Computed values

[LAK on r2SCAN geometries] amorphous InGaZnO4 with a low mass density of 4.75 g cm⁻³, In atom (bonded to 6 O; to 5 O without the defect; 3.03 Å from the defect) at interstitial H (charge +1; as a hydroxyl; nearest metals Ga at 2.5 Å, In at 2.8 Å, In at 2.9 Å, In at 3.0 Å and In at 3.0 Å) (remark: such values missed their lab check, which had only other elements; a learned potential made the glass; includes a lasting rearrangement of the glass): ¹¹⁵In C_Q = 276 MHz